DFT results

ScHf4Ti in Amm2 (-1.2% biaxial strain in the (100) plane) was studied in PBEsol, where its softest optical mode frequency at q = 0 (negative if unstable) equals 86.73 cm^-1.

Within r²SCAN, Cr$_5$Pb intermetallic in Cmmm, No. 65 (remark: doubtful: it relaxed to a cell whose proportions differ from the given one's by over 8%) is found to have a softest optical mode frequency at q = 0 (negative if unstable) of 83.58 cm^-1.

HfTi$_2$Au intermetallic in P4/mmm, No. 123 (using the HfZr$_2$Au cell parameters) was studied in PBEsol, where its softest optical mode frequency at q = 0 (negative if unstable) equals 46.70 cm^-1.

TiNbPd$_2$ intermetallic in P4/mmm, No. 123 was studied in r²SCAN, where its softest optical mode frequency at q = 0 (negative if unstable) equals 107.0 cm^-1.

Within MACE-MPA-0 (machine-learned potential), the tantalum indium oxide TaInO$_2$ in R$\bar{3}$m, No. 166 is found to have a softest optical mode frequency at q = 0 (negative if unstable) of 46.01 cm^-1.

Within EAM (force field), TiTa$_2$W$_3$ intermetallic in P4/mmm, No. 123 is found to have a softest optical mode frequency at q = 0 (negative if unstable) of 82.96 cm^-1.

the magnesium cadmium mercury telluride MgCdHgTe$_3$ in Cm, No. 8 was studied in PET-MAD-S 1.6+D3(BJ) (machine-learned potential), where its softest optical mode frequency at q = 0 (negative if unstable) equals 23.78 cm^-1, its mean κ$_{lat}$ (T = 300 K) equals 1.626 W/(m·K) and its average lattice thermal conductivity of the isotopically pure crystal at room temperature equals 1.637 W/(m·K).

Within r2SCAN+D4, NaZnTeH in R$\bar{3}$m, No. 166 is found to have a softest optical mode frequency at q = 0 (negative if unstable) of 42.40 cm^-1, a direction-averaged optical dielectric constant of 5.394, a direction-averaged n(0) of 2.322 and a refractive index difference n$_e$ − n$_o$ of -0.393.

CaSr$_4$ intermetallic in R$\bar{3}$m, No. 166 was studied in PET-OMAD-S (machine-learned potential), where its softest optical mode frequency at q = 0 (negative if unstable) equals 72.15 cm^-1.

the titanium molybdenum germanide TiMoGe in Pmm2, No. 25 was studied in PBEsol, where its softest optical mode frequency at q = 0 (negative if unstable) equals 102.9 cm^-1.

tetragonal Re2NbZr in P4/mmm (shear strain of +2.25% between the [100] and [001] directions) was studied in PBEsol, where its softest optical mode frequency at q = 0 (negative if unstable) equals 126.2 cm^-1.

Within MACE-MPA-0 (machine-learned potential), the gallium aluminum arsenide Ga$_2$AlAs$_3$ in P3m1, No. 156 is found to have a softest optical mode frequency at q = 0 (negative if unstable) of 36.86 cm^-1.